Formula; Space group; Theory; E_f [eV per atom]
Cs2TeS2; Cmc21; r2SCAN+rVV10; -1.04
Mg₂VO₄ (magnesium vanadium oxide); I4₁/amd; HSE06 hybrid DFT; -2.71
Ti-Ni-Al compound Ti₃Ni₄Al₂; P3̄m1; r2SCAN meta-GGA; -0.55
Y₂PtSe (yttrium platinum selenide); Cmcm; r2SCAN meta-GGA; -1.69
GeSi7O16; P3121; r2SCAN meta-GGA; -2.86
Pb₂Ga₂S₅ (lead gallium sulfide); Pbca; r2SCAN+rVV10; -0.79
Sc3Mg2Pd3; P63/mcm; r2SCAN meta-GGA; -0.69
CuCd₂GaTe₄ (copper cadmium gallium telluride); I4̄; r2SCAN+rVV10; -0.41
infinite-layer SrCuO₂; P4/mmm; r2SCAN+U; -1.98
Nd-Mg compound Nd₅Mg₂; C2/c; r2SCAN+rVV10; -0.03
Mn-Au compound MnAu₄; I4/m; r2SCAN meta-GGA; -0.20
Hf₂ZrC₃ (hafnium zirconium carbide); P3̄m1; r2SCAN meta-GGA; -1.06